| formula | space group | case | theory | constrained (uniaxial-strain) modulus M normal to the plane [GPa] |
|---|---|---|---|---|
| HfS2 | P-3m1 | cleavage on the (0001) plane, 1T polytype, cut between atomic planes 3.00 Å apart, with S outermost on both sides | r2SCAN+rVV10 | 38 |